Computed values

When Zr5ZnSn3 (space group P63/mcm) is calculated with DFT-r2SCAN, the mass per unit volume is 7.59 g/cc, the formation energy ΔE_cp relative to the most competing phases is -50 meV/atom, the cohesive energy per atom is 5.03 eV per atom and the DOS(E_F) is 0.67 per eV per atom.

We ran r²SCAN+rVV10 on Pb2TeO5 (space group C2/c) and found that its mass per unit volume is 8.87 g/cc, its formation energy ΔE_cp relative to the most competing phases is -33 meV/atom and its cohesive energy per atom is 4.17 eV per atom. Measurements on it find a density of 8.806 g/cm³ (ottoite, calculated from X-ray cell).

When Y3PSe2 (space group Immm) is calculated with DFT-r2SCAN, the mass per unit volume is 5.35 g/cc, the formation energy ΔE_cp relative to the most competing phases is 3 meV/atom, the cohesive energy per atom is 5.52 eV per atom and the DOS(E_F) is 0.36 per eV per atom.

When Zr4Co2In4Sb (space group P2/m) is calculated with DFT-r2SCAN, the mass per unit volume is 7.86 g/cc, the formation energy ΔE_cp relative to the most competing phases is 103 meV/atom, the cohesive energy per atom is 4.44 eV per atom and the DOS(E_F) is 0.37 per eV per atom.